First-principles data

crystal  space group  case  method  remark  result
Hg2PBr  R3m, No. 160  2D sheet, 3 layers  LDA  doubtful  workfunction 4.15 eV
NbTi3C4  R-3m  Cl substituting for C (next to 6 Ti), 1 in 16  SCAN  -  DOS near E_F (about ±0.4 eV) 0.285 states/eV per atom